Formula  Space group  System  Functional  Result
TiSn3S8  Pm, no. 6  under biaxial strain of +0.8% in the (001) plane  PBE+D3(BJ)  maximum first-shell bond length around tin 2.668 Å; ε_⊥ (normal to the (001) plane) -0.678 %
MgSn2CdS4  Cmmm, no. 65  -  r2SCAN  maximum first-shell bond length around tin 2.795 Å
Ag2CuSn  Pmn2_1, no. 31  -  PBEsol  maximum first-shell bond length around tin 2.969 Å
Sn3Ge5  Pm, no. 6  under biaxial strain of -0.5% in the (001) plane  r2SCAN  maximum first-shell bond length around tin 2.732 Å; ε_⊥ (normal to the (001) plane) 0.236 %
SnSi3C2Ge2  Pm, no. 6  under biaxial strain of -0.8% in the (010) plane  r2SCAN  maximum first-shell bond length around tin 2.232 Å; ε_⊥ (normal to the (010) plane) 0.361 %
alpha-PbO2-type SnO2  Pbcn  -0.75% uniaxial strain along [100]  r2SCAN  maximum first-shell bond length around tin 2.105 Å; mean ε_trans 0.293 %
Sn4SiGe5  Imm2, no. 44  [010] axis strained uniaxially by +1.5%  r2SCAN  maximum first-shell bond length around tin 2.780 Å; mean ε_trans -0.342 %
SnSi2Ge3  Imm2, no. 44  [010] axis strained uniaxially by -2%  PBEsol  maximum first-shell bond length around tin 2.624 Å; mean ε_trans 0.421 %
VSn2  Fddd, no. 70  -  PBEsol  maximum first-shell bond length around tin 3.499 Å
Si7Ge4Sn3  Cm  +3.6% biaxial strain in the (010) plane  PBE  maximum first-shell bond length around tin 2.882 Å; ε_⊥ (normal to the (010) plane) -1.465 %
Ba3Ti2SnO9  Pmm2, no. 25  -  PBE  maximum first-shell bond length around tin 2.121 Å
Pb2TiSnO6  Pmm2  +0.5% biaxial strain in the (001) plane  PBE  maximum first-shell bond length around tin 2.208 Å; ε_⊥ (normal to the (001) plane) -0.910 %